When splitting of surface-bound SiCl₃OC(CH₃)(CHC(CH₃)(O)) into acac* and SiCl₃* on the Ni/Si-terminated (111) facet of NiSi (acac: acetylacetonate) is calculated with optB88-vdW//rev-vdW-DF2 (remark: the same calculation in rev-vdW-DF2 missed its lab check; a lower, chelated state may have been missed; only an estimate, as no saddle converged), the activation barrier from the adsorbed reactant is 1.21 eV. When the reaction GeCl2(g) → GeCl2* (addition to dangling bonds; the Ge atom bridges the two sites) at the two atoms of one dimer (bare Ge and bare Ge) on Si(001)-(2×1) with all other surface sites capped by Cl (A = 2.36 nm² per surface cell) is calculated with r2SCAN+rVV10 (remark: this method missed its lab check on barriers; no saddle was found; the barrier from the intact adsorbed state is unknown), the activation barrier (from the start of the path) is 0.00 eV. We ran r2SCAN ΔSCF on r2SCAN+rVV10 geometries on a C atom (in C8H18MoN2; bonded to N and 3 C; one of 2 alike) of the adsorbed product of the step O-Mo(NtBu)2(NMe2)* + H → O-Mo(NtBu)2* + HNMe2 (earlier: Mo(NtBu)2(NMe2)2 binds at O-H and loses NMe2 as HNMe2) on silanol-terminated SiO₂ (α-cristobalite, (101) face) with 4.9 single ≡Si–OH sites per nm² (surface concentration Γ = 0.61 nm⁻²) (remark: not checked against measurements; the product may have lower forms) and found that its core-level C 1s binding-energy shift (relative to C bonded to N and 3 C in gaseous Mo(NtBu)2(NMe2)2) is 0.14 eV, its initial-state part of the C 1s shift (relative to C bonded to N and 3 C in gaseous Mo(NtBu)2(NMe2)2) is 0.57 eV and its final-state (screening) part of the C 1s shift (relative to C bonded to N and 3 C in gaseous Mo(NtBu)2(NMe2)2) is -0.43 eV. When subsurface interstitial O under the Ru/Si-terminated CsCl-type RuSi(110) surface (1.4 O atoms/nm², most stable site up to 2.15 Å deep) is calculated with r2SCAN+rVV10 on rescaled rev-vdW-DF2 geometries (remark: the same calculation in rev-vdW-DF2 missed its lab check on pure metals), the absorption energy (O taken from gaseous H2O minus H2, negative if exothermic) is 3.28 eV and the energy relative to O on the surface is 3.55 eV. When InCl₃ on β-Si₃N₄(0001) with surface coverages of 6.0 NH₂/nm² and 6.0 NH/nm² (associative (non-dissociative) adsorption at 0.67 nm⁻²) is calculated with r2SCAN+rVV10, the deformation energy of the surface is 0.58 eV, the deformation energy of the adsorbate is 0.35 eV, the interaction energy of the deformed adsorbate and surface is -2.96 eV, the nonlocal dispersion term of the adsorption energy is -0.33 eV, the zero-point energy change on adsorption is 0.02 eV and the highest harmonic wavenumber of the adsorbate is 351 cm-1. We ran PBEsol with a finer k-mesh on r2SCAN+rVV10 geometries on a shorted capacitor of wurtzite Ga0.67Sc0.33N (0001) between Al(111) electrodes (8 cation planes thick, ordered alloy with zigzag chains of the rarer cation, fcc Al strained to fit the film, single domain) (remark: the same calculation in HSE06 missed its lab check; an electrode reconstructed; an interface reacted) and found that its electron barrier (interface that the polarization points away from) is 1.05 eV, its electron barrier (interface that the polarization points toward) is 1.22 eV, its hole barrier (interface that the polarization points away from) is 1.99 eV and its hole barrier (interface that the polarization points toward) is 1.82 eV. When an interface-adjacent O vacancy in the Al₂O₃/4H-SiC(0001) heterostructure (Al₂O₃/4H-SiC interface #1 (Si-face, (0001)), 5.4 Å on the amorphous Al₂O₃ side, bonded to 3 Al) is calculated with r2SCAN (remark: one site in one model; one charge is only metastable; the same calculation in HSE06 missed its lab check), the transition level above valence band of 4H-SiC (+1/0) is -0.53 eV. When H2 adsorbed on Mo/N-terminated β-Mo2N(001) is calculated with detailed balance with unit sticking on rev-vdW-DF2 (remark: this method missed its lab check on binding energies), the log10 of the desorption rate constant in s⁻¹ (200 °C) is 9.6, the log10 of the desorption rate constant in s⁻¹ (300 °C) is 10.5 and the log10 of the desorption rate constant in s⁻¹ (400 °C) is 11.2. We ran ωB97X-D3(BJ) on gaseous PMe2(SMe)⁻ (doublet, anion of: (methanethiolato)dimethylphosphine) (remark: the ion is at best metastable) and found that its zero-point energy is 3.056 eV. We ran LDA on Zn/Hf co-substituted wurtzite AlN with cation-site fractions of 16.7% Zn and 16.7% Hf (zero external stress, random alloy modelled by one Al₃₂Zn₈Hf₈N₄₈ SQS) (remark: the same calculation in r2SCAN+rVV10 missed its lab check) and found that its optical permittivity perpendicular to c is 5.47 and its optical permittivity along c is 5.74. We ran LAK on r2SCAN geometries on a Ga atom (bonded to 4 O at 1.84 to 1.88 Å) in low-density a-InGaZnO₄ model with ρ = 5.53 g·cm⁻³ (quenched structure 3, no defects) (remark: such values missed their lab check; a learned potential made the glass) and found that its quadrupole coupling C_Q of ⁷¹Ga is 12.0 MHz. We ran harmonic transition-state theory on RPBE//rev-vdW-DF2 on the dissociation of adsorbed BBr into adsorbed B and Br on W(110) and found that its log10 of the forward rate constant in s⁻¹ (200 °C) is 7.7, its log10 of the forward rate constant in s⁻¹ (300 °C) is 8.5, its log10 of the forward rate constant in s⁻¹ (400 °C) is 9.0 and its log10 of the backward rate constant in s⁻¹ (300 °C, per site at unit coverages) is 4.5. We ran r2SCAN+rVV10 on one K atom on free-standing monolayer 1H-WSe2 with one W vacancy (where it lands from above) and found that its Bader charge of K is 0.88 e, its Hirshfeld moment of K is 0.00 μB, its net spin moment is 1 μB and its shortest K-Se distance is 3.14 Å. We ran transition-state theory on ωB97M-V//r2SCAN+rVV10 on the reaction [C4H9O3P]H* + HfCl4 → [C4H9O3P]HfCl3* + HCl at a full inhibitor layer of butylphosphonic acid (bound by BuPO3H2 + H* → PC4H10O3* + H2; 5.1 per nm²) on Si(100)-(2×1), with one H on each dimer atom (1.18 nm² cell, gas at 10 Pa) (remark: not checked against measurements; from a constrained structure, not a true saddle; the products lie above the transition state; with estimated vibrations) and found that its Arrhenius activation energy of the reaction from the adsorbed state (250 °C) is 1.61 eV, its log10 of the rate constant of the reaction from the adsorbed state in s⁻¹ (250 °C) is -3.2 and its log10 of the reaction probability per collision (250 °C) is -16.9. When gaseous Al(acac)2⁺ (singlet, cation of: bis(acetylacetonato)aluminium) is calculated with ωB97X-D3(BJ), the Hirshfeld charge on the Al atom is 0.68 e and the Hirshfeld charge on each acetylacetonato ligand is 0.16 e. When perovskite SrTiO3 ((111) film at -3% biaxial strain, space group C2/m, pseudocubic axes a ≤ b ≤ c) is calculated with LDA (remark: not checked against measurements), the lattice constant a is 3.793 Å, the lattice constant b is 3.814 Å, the lattice constant c is 3.814 Å, the volume per formula unit is 55.08 Å³, the mean bond angle at the anions that join octahedra is 167.8 degrees and the largest deviation of a cell angle from 90° is 2.3 degrees.